Calculated properties

zinc monoxide, substitutional tellurium impurity at the oxygen site, charge +1, spin 1/2, about C1 symmetry, nucleus: Zn with 3 O at 1.94 to 1.95 Å and 1 Te at 2.64 Å, 2.64 Å from the atom with the most spin / PBEsol on HSE06 geometries (remark: the isotropic part lacks core polarization) / isotropic ⁶⁷Zn hyperfine coupling a -16.5 MHz / axial ⁶⁷Zn hyperfine coupling b (A∥ = a + 2b) 5.42 MHz